Simulation summary

Task: estimate the r2SCAN+rVV10 result for K7O2Br3 in I4/mmm.
Answer: V_zz at the O nucleus 0.63 ×10²¹ V/m², (V_xx − V_yy)/V_zz at the O site 0.00, O NQCC (absolute value) 0.388 MHz and highest NQR transition frequency for O 0.116 MHz

Task: estimate the r2SCAN meta-GGA result for ZrO2 in P4/n.
Answer: minimum zirconium–oxygen bond distance d_min 2.09 angstrom

Q: What does HSE06 hybrid DFT give for Rb2BiNpS4 in P2/m?
A: The calculated direct gap E_g^dir is 1.86 eV.

Q: What does r2SCAN+rVV10 give for Li2SrThCl8 in P2/m?
A: The minimum lithium–chlorine bond distance d_min is 2.38 angstrom, the minimum thorium–chlorine bond distance d_min is 2.64 angstrom and the minimum strontium–chlorine bond distance d_min is 2.80 angstrom.

Q: What does HSE06 hybrid DFT give for thortveitite-type Y2Si2O7?
A: The calculated direct gap E_g^dir is 6.60 eV and the calculated SOC-corrected band gap is 6.61 eV.

Q: What does r2SCAN+rVV10 give for C7H8FNO2S in P2_1/c?
A: The cell volume per atom is 9.8 Å³/atom.

Q: What does r2SCAN meta-GGA give for RhPdGaAl in P4mm?
A: The unscreened Drude plasma energy is 6.08 eV, the smallest eigenvalue of the unscreened plasma frequency tensor is 5.32 eV, the lowest plasmon energy ħω_pl is 19.01 eV, the quasi-static Q_LSPR (−ε_1/ε_2) at 633 nm is 0.32, the opaque-surface solar absorptance α_sol is 40 % and the T_lum (film thickness 10 nm) is 45 %.

Task: estimate the r2SCAN meta-GGA result for ScNi2In2 in P-3m1.
Answer: V_zz at the Sc nucleus 6.59 ×10²¹ V/m², (V_xx − V_yy)/V_zz at the Sc site 0.00, Sc NQCC (absolute value) 35.1 MHz, highest NQR transition frequency for Sc 7.51 MHz, V_zz at the In nucleus -12.2 ×10²¹ V/m² and (V_xx − V_yy)/V_zz at the In site 0.00

Task: estimate the HSE06 hybrid DFT result for C10H8Cl4N2Zn in P-1.
Answer: calculated band-gap energy 4.49 eV

Q: What does r2SCAN meta-GGA give for Cs2MgH4 in Pnma?
A: The elastic shear modulus is 8.3 GPa, the Young's modulus of elasticity is 20.5 GPa, the transverse contraction ratio is 0.23, the mass per unit volume is 2.99 g cm⁻³, the K is 12.7 GPa and the A^U is 0.04.

Q: What does r2SCAN+U give for Ag2FeTeO6 in P2_1/c?
A: The electron occupation of the 4d subshell per silver atom is 9.7, the band center ε_4d − E_F of occupied Ag states is -2.43 eV, the electron occupation of the 3d subshell per iron atom is 5.6, the band center ε_3d − E_F of occupied Fe states is -6.74 eV, the electron occupation of the 5s subshell per tellurium atom is 0.7 and the band center ε_5s − E_F of occupied Te states is -10.73 eV.

Task: estimate the r2SCAN meta-GGA result for Fe2Ni5Pt2 in C2/m.
Answer: mean Fe Bader volume 10.5 Å3, mean Ni Bader volume 11.1 Å3 and mean Pt Bader volume 16.3 Å3